{"compound": "chlorinated monoclinic HfO2(-111), with 9.2 Cl per nm²", "system": "reaction Hf(acac)* + 3 Cl* → Hf vacancy + HfCl3(acac)(g) at a top Hf atom (originally bonded to 4 O and 3 Cl), 1.31 nm² cell", "method": "HSE06-D3(BJ)//r2SCAN+rVV10", "remark": "not checked against measurements; includes the strain of a crowded layer; may include a rearrangement of the surface", "energy cost of releasing the etch product from the surface into the gas phase [eV]": 2.36}